Calculated properties

* CH3NH2(a) → CH3NH(a) + H(a) on the Mo(110) facet: harmonic transition-state theory on r2SCAN+rVV10//rev-vdW-DF2 (remark: the same calculation in rev-vdW-DF2 missed its lab check on barriers) log10 of the forward rate constant in s⁻¹ (200 °C) 6.2, log10 of the forward rate constant in s⁻¹ (300 °C) 7.3, log10 of the forward rate constant in s⁻¹ (400 °C) 8.1, log10 of the backward rate constant in s⁻¹ (300 °C, per site at unit coverages) -1.1, log10 of the reaction probability per collision from the gas (300 °C) 0.0
* CHC(C)O(a) → CC(C)O(a) + H(a) on the Ru(10-15) facet: harmonic transition-state theory on r2SCAN+rVV10//rev-vdW-DF2 (remark: the same calculation in rev-vdW-DF2 missed its lab check on barriers) log10 of the forward rate constant in s⁻¹ (200 °C) 7.3, log10 of the forward rate constant in s⁻¹ (300 °C) 8.4, log10 of the forward rate constant in s⁻¹ (400 °C) 9.2, log10 of the backward rate constant in s⁻¹ (300 °C, per site at unit coverages) 7.0
* dissociation step *CH3NCH2 → *CH3N + *CH2 on the (111) facet of NiSi terminated by both Ni and Si: harmonic transition-state theory on optB88-vdW//rev-vdW-DF2 (remark: the same calculation in rev-vdW-DF2 missed its lab check on barriers) log10 of the forward rate constant in s⁻¹ (200 °C) 3.1, log10 of the forward rate constant in s⁻¹ (300 °C) 5.0, log10 of the forward rate constant in s⁻¹ (400 °C) 6.4, log10 of the backward rate constant in s⁻¹ (300 °C, per site at unit coverages) 1.3, log10 of the reaction probability per collision from the gas (300 °C) 0.0
* the reaction iPr-dad* → CH3CH(CH3)NCHCNCH(CH3)CH3* + H* on Co/Si-terminated CoSi(100), iPr-dad: 1,4-diisopropyl-1,4-diazabutadiene: harmonic transition-state theory on optB88-vdW//rev-vdW-DF2 (remark: the same calculation in rev-vdW-DF2 missed its lab check on barriers) log10 of the forward rate constant in s⁻¹ (200 °C) 9.5, log10 of the forward rate constant in s⁻¹ (300 °C) 10.2, log10 of the forward rate constant in s⁻¹ (400 °C) 10.7, log10 of the backward rate constant in s⁻¹ (300 °C, per site at unit coverages) 7.3, log10 of the reaction probability per collision from the gas (300 °C) 0.0
* the reaction Co(acac)3* → Co(acac)2* + acac* on Al/Co-terminated CoAl(110), acac: acetylacetonate: harmonic transition-state theory on rev-vdW-DF2 (remark: this method missed its lab check on barriers; DFT didn't follow the whole path) log10 of the forward rate constant in s⁻¹ (200 °C) 10.1, log10 of the forward rate constant in s⁻¹ (300 °C) 10.7, log10 of the forward rate constant in s⁻¹ (400 °C) 11.2, log10 of the backward rate constant in s⁻¹ (300 °C, per site at unit coverages) -2.1, log10 of the reaction probability per collision from the gas (300 °C) 0.0
* reaction SiH2SiH2* → 2 SiH2* on Ni-terminated δ-Ni2Si(100) (axes b < a < c): harmonic transition-state theory on rev-vdW-DF2 (remark: this method missed its lab check on barriers) log10 of the forward rate constant in s⁻¹ (200 °C) 7.5, log10 of the forward rate constant in s⁻¹ (300 °C) 8.4, log10 of the forward rate constant in s⁻¹ (400 °C) 9.1, log10 of the backward rate constant in s⁻¹ (300 °C, per site at unit coverages) 8.5
* *CH2CHCH2 + *O → *CH2CHCH + *OH on Ir(211): harmonic transition-state theory on optB88-vdW//rev-vdW-DF2 (remark: the same calculation in rev-vdW-DF2 missed its lab check on barriers) log10 of the forward rate constant in s⁻¹ (200 °C, per site at unit coverages) -4.7, log10 of the forward rate constant in s⁻¹ (300 °C, per site at unit coverages) -1.6, log10 of the forward rate constant in s⁻¹ (400 °C, per site at unit coverages) 0.5, log10 of the backward rate constant in s⁻¹ (300 °C, per site at unit coverages) 0.9
* the reaction CHCCHO* → CHCCO* + H* on Cu(111): harmonic transition-state theory on optB88-vdW//rev-vdW-DF2 (remark: the same calculation in rev-vdW-DF2 missed its lab check on barriers) log10 of the forward rate constant in s⁻¹ (200 °C) 2.4, log10 of the forward rate constant in s⁻¹ (300 °C) 4.3, log10 of the forward rate constant in s⁻¹ (400 °C) 5.7, log10 of the backward rate constant in s⁻¹ (300 °C, per site at unit coverages) 6.5, log10 of the reaction probability per collision from the gas (300 °C) -0.2
* the reaction OOH* → O2* + H* on Rh(111): harmonic transition-state theory on optB88-vdW//rev-vdW-DF2 (remark: the same calculation in rev-vdW-DF2 missed its lab check on barriers; a bond is so stretched that an adsorbate may be little more than its pieces; the barrier may be far too high, as the path may not begin at the reactant's lowest pose; only an estimate, as no saddle converged) log10 of the forward rate constant in s⁻¹ (200 °C) 7.9, log10 of the forward rate constant in s⁻¹ (300 °C) 8.4, log10 of the forward rate constant in s⁻¹ (400 °C) 8.8
* reaction CCHCHCHC* → CHCHCHC* + C* on Si-terminated ZrSi2(021) (axes c < a < b): harmonic transition-state theory on r2SCAN+rVV10//rev-vdW-DF2 (remark: the same calculation in rev-vdW-DF2 missed its lab check on barriers) log10 of the forward rate constant in s⁻¹ (200 °C) 3.0, log10 of the forward rate constant in s⁻¹ (300 °C) 4.6, log10 of the forward rate constant in s⁻¹ (400 °C) 5.8, log10 of the backward rate constant in s⁻¹ (300 °C, per site at unit coverages) -0.4
* SiN(CH3)2* → N(CH3)2* + Si* on the (110) face of Mo3Si terminated by Si: harmonic transition-state theory on r2SCAN+rVV10//rev-vdW-DF2 (remark: the same calculation in rev-vdW-DF2 missed its lab check on barriers) log10 of the forward rate constant in s⁻¹ (200 °C) 11.2, log10 of the forward rate constant in s⁻¹ (300 °C) 11.6, log10 of the forward rate constant in s⁻¹ (400 °C) 11.9, log10 of the backward rate constant in s⁻¹ (300 °C, per site at unit coverages) 10.5
* CO2(a) → CO(a) + O(a) on the Pt(111) facet: harmonic transition-state theory on rev-vdW-DF2 (remark: this method missed its lab check on barriers) log10 of the forward rate constant in s⁻¹ (200 °C) -0.7, log10 of the forward rate constant in s⁻¹ (300 °C) 1.2, log10 of the forward rate constant in s⁻¹ (400 °C) 2.6, log10 of the backward rate constant in s⁻¹ (300 °C, per site at unit coverages) 4.0, log10 of the reaction probability per collision from the gas (300 °C) -11.3